Calculated properties

GGA-PBE gives Cs2CeI6 [#128] (no spin) an energy of formation of -1.40 eV/atom.
r²SCAN+rVV10 predicts that Pb2AlSbO6 [#146] has a density of 7.06 g/cm³, an energy above competing phases of 17 meV/atom and a cohesive energy of 4.94 eV/atom.